First-principles data

optB88-vdW//rev-vdW-DF2 gives the reaction AlH(CH3)2* → AlH(CH3)* + CH3* on Al/Rh-terminated RhAl(110) (remark: this method puts whole depositions too far uphill; a bond is so stretched that an adsorbate may be little more than its pieces) a reaction energy relative to isolated adsorbed species, without coadsorbate interactions of -0.06 eV. optB88-vdW//rev-vdW-DF2 predicts that (CH₃)₃CN(ads) → CH₃C(CH₂)(CH₃)N(ads) + H(ads) on ε-TaN(10-11) (N termination) (remark: not checked against measurements) has a reaction energy relative to isolated adsorbed species, without coadsorbate interactions of -0.47 eV. optB88-vdW//r2SCAN+rVV10 gives the reaction O-H* + Ru(EtCp)2 → O-Ru(EtCp)* + EtCpH (Ru(EtCp)2 = bis(ethylcyclopentadienyl)ruthenium) on OH-terminated amorphous TiO₂ (4.1 OH nm⁻²) (in-plane cell area 1.46 nm²) (remark: not checked against measurements; one patch of a glass that a learned potential made) a reaction energy from the separated reactants to the adsorbed products of -0.64 eV, a reaction energy to the fully separated products, referenced to the separated reactants of 0.92 eV and a desorption energy of the gaseous by-product of 1.56 eV. rev-vdW-DF2//r2SCAN+rVV10 predicts that the reaction [C4H10O3P]H* + Ru(EtCp)2 → [C4H10O3P]Ru(EtCp)* + EtCpH (Ru(EtCp)2 = bis(ethylcyclopentadienyl)ruthenium) at a full inhibitor layer of butylphosphonic acid (bound by BuPO3H2 + OH* → PC4H10O3* + H2O; 4.5 per nm²), less one molecule per cell, on hydroxylated monoclinic ZrO₂(-111) with 4.5 bridging OH nm⁻² (in-plane cell area 1.33 nm²) (remark: not checked against measurements; the reference layer relaxed to a lower form) has a reaction energy from the separated reactants to the adsorbed products of 0.98 eV and a reaction energy to the fully separated products, referenced to the separated reactants of 2.11 eV. rev-vdW-DF2//r2SCAN+rVV10 gives the reaction SiH3* + H* → SiH2* + H2(g) (elimination from an adsorbed fragment; the group's H leaves with the other site's H) at two neighbouring atoms of a step's edge (Si-SiH3 and Si-H) on otherwise H-passivated Si(001)-2×1 surface with non-rebonded SB steps (in-plane supercell area 4.73 nm²) (remark: not checked against measurements) an E_rxn to the isolated products, best site sampled of 1.03 eV. optB88-vdW//rev-vdW-DF2 predicts that the reaction MoH2Cp2* → MoH2(cyclo[CCHCHCHCH])(Cp)* + H* on Si-terminated Mo5Si3(110) (remark: this method puts whole depositions too far uphill) has a reaction energy relative to isolated adsorbed species, without coadsorbate interactions of -0.79 eV. rev-vdW-DF2 gives CO₂* dissociation to CO* and O* on the Mo/N termination of β-Mo₂N(001) (remark: not checked against measurements) a reaction energy relative to isolated adsorbed species, without coadsorbate interactions of -0.24 eV. r2SCAN+rVV10//rev-vdW-DF2 predicts that the reaction Al(C2H5)F* → AlF* + C2H5* on Al/Ir-terminated IrAl(110) (remark: this method puts whole depositions too far uphill) has a reaction energy relative to isolated adsorbed species, without coadsorbate interactions of -0.07 eV. RPBE//r2SCAN+rVV10 gives the reaction H* + H* → H2(g) (recombinative desorption) at neighbouring atoms of two dimers in one row (Si-H and Si-H) on Si₀.₅Ge₀.₅(001)-(2×1), H-covered (in-plane supercell area 2.46 nm²) (remark: not checked against measurements; one random arrangement of the alloy) an overall reaction energy, products separated of 2.11 eV, a ΔE_rxn (adsorbed products, before desorption) of 2.14 eV and a desorption energy of the gaseous product of -0.03 eV. rev-vdW-DF2//r2SCAN+rVV10 predicts that the etch step *TiF + HF(g) → *TiF-F + H (on 1 O) (HF splitting its H-F bond; once the site has reacted with 1 HF) on bare tetragonal SrTiO3(001), TiO2-ended (1.21 nm² cell) (remark: not checked against measurements; a surface atom is also pulled from its site) has a reaction energy from the separated reactants to the product of -0.75 eV. optB88-vdW//rev-vdW-DF2 gives HCOOH* dissociation to HCOO* + H* at the (321) surface of molybdenum (remark: not checked against measurements) a reaction energy relative to isolated adsorbed species, without coadsorbate interactions of -1.49 eV. r2SCAN+rVV10//rev-vdW-DF2 predicts that the reaction NbH2(Cp)* → NbH(Cp)* + H* on Si-terminated NbSi2(10-12) (remark: this method puts whole depositions too far uphill; the surface itself rearranges) has a reaction energy relative to isolated adsorbed species, without coadsorbate interactions of -0.32 eV. r2SCAN+rVV10//rev-vdW-DF2 predicts that the reaction Ru(CH2CHCH2)* + H* → Ru* + CH3CHCH2* on Ru(0001) (remark: this method puts whole depositions too far uphill) has a reaction energy relative to isolated adsorbed species, without coadsorbate interactions of 0.31 eV. HSE06-D3(BJ)//r2SCAN+rVV10 predicts that the etch step (*N)2GeF2 + HCl(g) → (*N)GeClF2 + *NH (HCl breaking the Ge-N back bond; once the site has reacted with 1 HF; Ge in place of the reacting Si atom; the site also has a dative bond to *NH2) on β-Si₃N₄(0001) with NH₂ and NH coverages of 6.0 and 6.0 nm⁻² (A_cell = 1.50 nm²) (remark: not checked against measurements; other bonds change too) has a reaction energy ΔE at the best site identified (product minus isolated reactants) of -0.80 eV. optB88-vdW//r2SCAN+rVV10 gives the reaction Hhfac → hfac* + H* (by O-H scission; Hhfac = hexafluoroacetylacetone (enol)) on bare Cu(111) (0.88 nm² cell) (remark: not checked against measurements) a reaction energy from the separated reactants to the adsorbed products of -0.74 eV. r2SCAN+rVV10 gives the reaction SiH3(g) + Cl* → SiH3Cl(g) (abstraction by a radical) at a surface Ge atom on Cl-terminated Ge(111) (in-plane supercell area 1.25 nm²) (remark: not checked against measurements; its electronic state is in doubt) an energy of the adsorbed products relative to the separated reactants, before desorption of -1.36 eV and a desorption energy of the gaseous product of 0.31 eV.